crystal	symmetry	case	theory	remark	formation energy relative to the unstrained crystal at -1.5% hydrostatic volume strain, charge -2, Fermi energy at the valence band edge [meV]	formation energy relative to the unstrained crystal at +1.5% hydrostatic volume strain, charge -2, Fermi energy at the valence band edge [meV]	E_form(ε_biax = -2%) − E_form(ε_biax = 0), (001) plane, q = -2, EF = EV [meV]	E_form(ε_biax = +2%) − E_form(ε_biax = 0), (001) plane, q = -2, EF = EV [meV]	ΔE_form (-1% strain, uniaxial stress ∥ [100], q = -2, EF at VBM, most stable orientation) [meV]	ΔE_form (+1% strain, uniaxial stress ∥ [100], q = -2, EF at VBM, most stable orientation) [meV]
α-aluminum oxide	R-3c	pair made of Y at the Al position and Ga at the Al position, most stable geometry for each charge state	HSE	not checked against measurements	733	-719	1594	-2030	275	-360